DFT results

With r2SCAN, we obtain for CrGa4 (321) [Im-3m, #229] (without spin polarization) a surface energy of 1.61 J/m2.
With r2SCAN, we obtain for Si3As4 (311) [P-43m, #215] (remark: may be polar) a surface energy of 0.86 J/m2.
With r2SCAN, we obtain for SrReO4 (112) [I41/a, #88] a surface energy of 0.59 J/m2.
With r2SCAN, we obtain for B2 YAl (211) (remark: perhaps lowered by a distortion) a surface energy of 1.15 J/m2.
Calculations on CF4 (201) [C2/c, #15] with r2SCAN+D4 yield a surface energy of 0.07 J/m2.
Calculations on antiperovskite Ti3TlC (100) with r2SCAN yield a surface energy of 1.87 J/m2.
Calculations on the (111) surface of AgO [P21/c] with r2SCAN yield a surface energy of 0.82 J/m2.
Calculations on Y12Ni6Pb (411) [Im-3, #204] (without spin polarization) with PBEsol yield a surface energy of 1.31 J/m2.
Experimentally, GaAs (zinc-blende, F-43m) has a surface energy of 0.86 J/m² ((110) face). With r2SCAN, we obtain for wurtzite GaAs (10-13) [P63mc, #186] a surface energy of 0.79 J/m2.
With r2SCAN, we obtain for the (0001) surface of V2Mn4Al3 [P-3m1] a surface energy of 1.87 J/m2.
With r2SCAN, we obtain for K2Na4Be2O5 (211) [P42/mnm, #136] a surface energy of 0.76 J/m2.
With r2SCAN, we obtain for DyThNi4 (111) [F-43m, #216] (without spin polarization) a surface energy of 1.54 J/m2.
Calculations on LaBi3S6 (001) [P21/m, #11] with r2SCAN+rVV10 yield a surface energy of 0.45 J/m2.
With r2SCAN+rVV10, we obtain for ZrRhSb (210) [F-43m, #216] (remark: may be polar) a surface energy of 2.11 J/m2.
With r2SCAN+rVV10, we obtain for ordered CdSnAs1.5P0.5 (40-1) [C2, #5] a surface energy of 0.80 J/m2.
With r2SCAN, we obtain for Cs2NaTlF6 (100) [Fm-3m, #225] a surface energy of 0.39 J/m2.